Calculated properties

## tetragonal ReOCl4 in I4, nitrogen dopant on an oxygen site (N_{O}), 1 in 5
PBEsol+SOC results
remark: doubtful: the moment doesn't fit the electron count, so bands are partly filled on this k-mesh
net spin moment of the cell: 3.725 μB
largest spin moment on one atom: 0.607 μB
largest orbital moment on one atom, in size: 0.051 μB